tetragonal B1 Cu2 Ga1 Te4 (space group No. 82)
functional: r2SCAN+rVV10
volume per atom: 24.1 Å3/atom

tetragonal Ca11 K1 Sb6 (space group No. 129)
functional: r2SCAN+rVV10
volume per atom: 32.0 Å3/atom

trigonal La1 O6 Sb1 Ti1 (space group No. 149)
functional: HSE06
volume per atom: 13.5 Å3/atom

orthorhombic Lu1 Mn1 P1 (space group No. 62)
functional: r²SCAN
volume per atom: 16.5 Å3/atom